DFT results

KLiInI3 (P21/m) | r²SCAN+rVV10 | n(K 3p) per atom summed over filled states: 6.0 | occupied K 3p band center relative to the valence band maximum: -13.57 eV | n(In 5s) per atom summed over filled states: 1.9 | occupied In 5s band center relative to the valence band maximum: -2.58 eV | n(In 5p) per atom summed over filled states: 1.0 | n(I 5p) per atom summed over filled states: 5.5
Hf3PdZn2 (P4mm, no. 99) | r²SCAN | imaginary part of the dielectric constant due to interband transitions at 0.5 eV: 32 | imaginary part of the dielectric constant due to interband transitions at 0.75 eV: 41 | imaginary part of the dielectric constant due to interband transitions at 1 eV: 32 | imaginary part of the dielectric constant due to interband transitions at 1.25 eV: 23 | imaginary part of the dielectric constant due to interband transitions at 1.5 eV: 25 | imaginary part of the dielectric constant due to interband transitions at 2 eV: 23
K2AgCuCl4 (Imma, no. 74) | HSE | calculated smallest direct gap: 3.84 eV | calculated band-gap energy (incl. SOC): 3.81 eV
C16H14O6Zn (P21, no. 4) | r²SCAN+rVV10 | volume: 9 Å³/atom
LaNiZn (C2/m) | r²SCAN | elastic stiffness constant C46: 7.4 GPa
Ba4Ag3Sn (Pmm2) | r²SCAN | elastic stiffness constant C44: 12.7 GPa | elastic stiffness constant C55: 11.0 GPa | elastic stiffness constant C66: 14.0 GPa
wurtzite HgS (P63mc) | r²SCAN+rVV10 | imaginary part of the dielectric constant due to interband transitions at 3 eV: 4.6 | imaginary part of the dielectric constant due to interband transitions at 5 eV: 5.1
YNi2Al9 (I41/amd, no. 141) | r²SCAN | shear modulus of elasticity: 40.9 GPa | Young's modulus: 109 GPa | Poisson's ratio ν: 0.33 | density: 3.96 g cm⁻³ | bulk modulus −V(∂P/∂V): 107 GPa | elastic anisotropy index Aᵁ: 0.41
SrPdZn2Sn (Imm2, no. 44) | r²SCAN | density of states at the Fermi level: 0.37 per eV per atom
PaON (Pnma) | HSE | calculated energy gap: 3.2 eV
Na3CrTi2S6 (C2/m, no. 12) | r²SCAN | product of resistivity and electron mean free path along the least favourable axis: 530 ×10⁻¹⁶ Ω m² | transport spin polarization Pt: -100 %
Sc6GeAs3S2 (C2/m, no. 12) | r²SCAN | minimum Sc–S interatomic distance: 2.67 Å | minimum Sc–As interatomic distance: 2.68 Å | minimum Sc–Ge interatomic distance: 2.68 Å
YAu4GaAl2 (R-3m, no. 166) | r²SCAN | mean Y Bader volume: 15.5 Å^3 | mean Au Bader volume: 26.4 Å^3 | mean Ga Bader volume: 13.8 Å^3 | mean Al Bader volume: 7.8 Å^3
Fe3NiAl4 (P2/m, no. 10) | r²SCAN | product of resistivity and electron mean free path along the least favourable axis: 29.2 ×10⁻¹⁶ Ω m²
RbYBe2F8 (C2/m) | r²SCAN | distance to the convex hull: 68 meV atom⁻¹ | cohesion energy: 5.35 eV per atom | density: 2.95 g cm⁻³
Sr2CaPd8Pt (R-3m, no. 166) | r²SCAN | absorption cross section per unit volume of a small sphere in water from 400 to 700 nm: 20 μm²/μm³ | absorption cross section per unit volume of a small sphere in water from 700 to 1350 nm: 5.0 μm²/μm³
Rh3PdSn2 (Pmc21, no. 26) | r²SCAN | N(EF) with SOC: 0.50 per eV per atom
CaFeV(P2O7)2 (P1, no. 1) | r²SCAN+U | width of the fully spin-polarized energy window below the VBM: 0.80 eV | absolute difference between majority- and minority-spin CBM energies: 0.81 eV
Mn4Pd3Au8 (P4/mmm) | r²SCAN | average Bader charge of Mn: 1.05 e | average Bader charge of Pd: -0.25 e | average Bader charge of Au: -0.43 e
Sr9Pb3N2 (P-3m1, no. 164) | r²SCAN | density of states at the Fermi level: 0.47 per eV per atom
SrNiCuAl5 (Imm2, no. 44) | r²SCAN | mean Sr Bader volume: 18.6 Å^3 | mean Ni Bader volume: 29.7 Å^3 | mean Cu Bader volume: 27.9 Å^3 | mean Al Bader volume: 12.9 Å^3
Rb2NaGaCl6 (P-3m1, no. 164) | r²SCAN+rVV10 | volume: 27 Å³/atom
CeAl(BO3)2 (R-3, no. 148) | r²SCAN+U shifted to the HSE06 gap | direct absorption onset at α = 1 μm⁻¹: 6.06 eV | calculated absorption onset energy minus bandgap: 1.50 eV | direct absorption onset at α = 10 μm⁻¹: 7.42 eV | direct absorption coefficient at 589 nm: 0.00 per μm | ideal solar conversion efficiency of a 0.5 micron thick PV cell without phonon-assisted absorption: 0.0 %
Sr5P3H (P63/mcm, no. 193) | r²SCAN+rVV10 | splitting of the top two valence bands: 0.98 eV